θ-Ni$_{2}$Si (P6$_{3}$/mmc), at 6 GPa by LAK → electronic density of states near the Fermi level (within about 0.2 eV) 0.528 states/eV per atom